formula  system  functional  remark  result
the reaction Al(CH3CH(CH2)CH3)3* + ScCp2Cl* → Al(CH3CH(CH2)CH3)3Cl* + ScCp2* on Al/Sc-terminated Al3Sc(111)  -  harmonic transition-state theory on optB88-vdW//rev-vdW-DF2  the same calculation in rev-vdW-DF2 missed its lab check on barriers; the path may rise further; only an estimate, as no saddle converged  log10 of the forward rate constant in s⁻¹ at 200 °C, per site at unit coverages 7.3; log10 of the forward rate constant in s⁻¹ at 300 °C, per site at unit coverages 8.3; log10 of the forward rate constant in s⁻¹ at 400 °C, per site at unit coverages 9.0; log₁₀(k_−1/s⁻¹), reverse step, per site with θ = 1 for each reacting adsorbate, T = 300 °C 12.2
SiH2Cl* → SiHCl* + H* on the Si-terminated (10-11) surface of hexagonal MoSi2  -  r2SCAN+rVV10//rev-vdW-DF2  not checked against measurements; a pose with a barely broken bond is lower  reaction energy relative to isolated adsorbed species, without coadsorbate interactions -0.70 eV
clean Pt(111) surface  one impact of a neutral 6.8 eV Xe atom, snapshot at maximum force on the projectile, 30° off normal, 0 K slab, initial line of flight 1.53 and 1.72 Å from two outermost-layer Pt atoms  r2SCAN molecular dynamics  one trajectory, not a mean  net force on the projectile 10.4 eV/Å; distance between the projectile and the nearest Pt atom 2.20 Å; projectile position along the inward surface normal, with the highest host atom as zero -1.87 Å; kinetic energy of the projectile 3.42 eV
Al(CH3)Br2(ads) → Al(CH3)Br(ads) + Br(ads) on Al-terminated Al3Ta(110)  -  harmonic transition-state theory on RPBE//rev-vdW-DF2  -  lg(k_fwd/s⁻¹) at 200 °C 9.1; lg(k_fwd/s⁻¹) at 300 °C 9.7; lg(k_fwd/s⁻¹) at 400 °C 10.1; log₁₀(k_−1/s⁻¹), reverse step, per site with θ = 1 for each reacting adsorbate, T = 300 °C 11.5; log10 of the reactive uptake coefficient per gas-surface collision at T = 300 °C 0.0
amorphous-phase Ga2O3  Ga atom (bonded to 6 O; to 5 O without the defect; 3.50 Å from the defect) at interstitial H (charge -1; as a hydroxyl; nearest metals Ga at 2.4 Å, Ga at 2.4 Å, Ga at 2.8 Å, Ga at 3.2 Å and Ga at 3.4 Å)  r²SCAN  such values missed their lab check; a learned potential made the glass; metals trap two of the electrons, and in HSE06 such forms are almost never as stable as charge +1; includes a lasting rearrangement of the glass  quadrupole interaction constant C_Q of the ⁷¹Ga nucleus 17.0 MHz; EFG asymmetry parameter η 0.63
polar orthorhombic (Pca21) ZrO2 with Y on 6.25% of the cation sites and compensating vacancies on 1.56% of the O sites  (111) film, εxx = εyy = 0%, single SQS cell (Zr30Y2O63), lowest unconstrained switching pathway found, 32 f.u. switched  HSE06 on r2SCAN+rVV10 geometries  not checked against measurements  switching barrier Eb 28.1 meV per formula unit
wurtzite GaN with Sr on 8.33% of the cation sites and Si on 8.33% of the cation sites  stress-free, one quasi-random Ga40Sr4Si4N48 cell  HSE06  not checked against measurements  a-axis length 3.223 Å; c-axis lattice parameter 5.247 Å
amorphous In-Ga-O with In:Ga = 2:1  Ga atom (bonded to 4 O; 1.91 Å from the defect) at an O vacancy holding one H (charge +1; as H on metal; the missing O was bonded to 2 In and 1 Ga; nearest metals Ga at 1.9 Å, In at 2.0 Å, In at 2.1 Å, Ga at 3.4 Å and In at 3.6 Å)  r²SCAN  not checked against measurements; a learned potential made the glass; without the cell's charged background, about 0.2 eV higher per unit of positive charge; with the core hole its sign may differ  Ga 1s XPS binding energy shift (initial-state approximation) referenced to the mean of all Ga sites in the defect-free film 0.07 eV; initial-state ΔBE(Ga 1s) vs. the same atom without the defect 0.41 eV